Computed values

With r2SCAN with spin-orbit coupling, we obtain for AuCsTe (Pmma) a VBM spin splitting (r2SCAN) of 0.000 meV, a r2SCAN Rashba coefficient αR at the valence band maximum of 0.00 eV Å, a CBM spin splitting (r2SCAN) of 0.000 meV, an αR (CBM, r2SCAN) of 0.00 eV Å and a valley splitting at the valence band maximum (r2SCAN) of 0.000 meV.

With r2SCAN with spin-orbit coupling, we obtain for CdHf₂O₆Pb (R3) a VBM spin splitting (r2SCAN) of 3 meV, a CBM spin splitting (r2SCAN) of 1 meV, an αR (CBM, r2SCAN) of 0.09 eV Å, a fraction of the CBM spin texture along a single axis (r2SCAN) of 49 % and an overall weight of one spin axis in the CB-edge spin texture with the r2SCAN meta-GGA of 49 %.

Calculations on IInTe (Pmmn) with r2SCAN with spin-orbit coupling yield a VBM spin splitting (r2SCAN) of 0.000 meV, a r2SCAN Rashba coefficient αR at the valence band maximum of 0.00 eV Å, a CBM spin splitting (r2SCAN) of 0.000 meV, an αR (CBM, r2SCAN) of 0.00 eV Å and a valley splitting at the valence band maximum (r2SCAN) of 0.000 meV.

With r2SCAN with spin-orbit coupling, we obtain for BiSiTe₄Tl (I222) a VBM spin splitting (r2SCAN) of 44 meV, a CBM spin splitting (r2SCAN) of 283 meV and a valley splitting at the valence band maximum (r2SCAN) of 0.000 meV.